First-principles data

formula; symmetry; theory; result
ZrHf₂Mg; P4/mmm; r2SCAN; "unscreened intraband plasma energy 4.01 eV; lowest of the three principal unscreened plasma energies 3.07 eV; lowest plasmon energy ħω_pl 14.78 eV; plasmonic figure of merit −ε′/ε″ at 633 nm 0.38; solar absorptivity of the opaque material 38 %; daylight transmittance of a 10 nm film 25 %"
Rb₅OBr; C2/c; r2SCAN+rVV10; "modulus of the bromine nuclear quadrupole coupling e²Qq/h 17.0 MHz; highest zero-field quadrupole resonance frequency of the Br nuclei 8.91 MHz"
TaZr₁₄Sc; Amm2; r2SCAN; resistivity–mean free path product along the worst axis 42.3 ×10⁻¹⁶ Ω m²
Na₅NiO₅C; Pmm2; r2SCAN+U; average volume per atom 14.8 Å3/atom
PdFr₃F₇; P4/mbm; r2SCAN; "calculated minimum direct band gap 1.97 eV; calculated E_g (with SOC) 1.91 eV; calculated direct band gap with SOC 1.93 eV"
AuTlSe; Pmma; r2SCAN+rVV10; "hull distance 14 meV/atom; cohesive energy 3.23 eV per atom; D_calc 9.77 g/cc; formation energy E_f calculated with spin–orbit coupling (SOC) -0.227 eV per atom"
AlTi₂C MAX phase; P6₃/mmc; r2SCAN; "perceptual lightness L* 72; CIELAB a* 1; CIELAB b* (+ yellow, − blue) -3; C* 4"
ZnLa; Pnma; r2SCAN; "C_abs/V of a small sphere in water (400–700 nm) 21 μm²/μm³; C_abs/V of a small sphere in water (700–1350 nm) 4.0 μm²/μm³"
GaRh₂CoSc₄; R3̄m; r2SCAN; "Sc 3d orbital occupancy per atom 1.8; occupied Sc 3d band center relative to the Fermi level -2.18 eV; Co 3d orbital occupancy per atom 7.8; occupied Co 3d band center relative to the Fermi level -2.07 eV; Rh 4d orbital occupancy per atom 8.4; occupied Rh 4d band center relative to the Fermi level -2.80 eV"
InBa₄Ge₃; Pmm2; r2SCAN; "Ba 5d PDOS at E_F (states/eV/Ba atom) 0.35; In 5s PDOS at E_F (states/eV/In atom) 0.014; In 5p PDOS at E_F (states/eV/In atom) 0.79; Ge 4s PDOS at E_F (states/eV/Ge atom) 0.014; Ge 4p PDOS at E_F (states/eV/Ge atom) 0.13"
SnAgMg₆; P4/mmm; r2SCAN; "interband contribution to ε_2 at 0.5 eV 114; interband contribution to ε_2 at 0.75 eV 56; interband contribution to ε_2 at 1 eV 44; interband contribution to ε_2 at 1.25 eV 36; interband contribution to ε_2 at 1.5 eV 31; interband contribution to ε_2 at 2 eV 18"
Na3NbF8; C2/c; HSE06; calculated band-gap energy 6.25 eV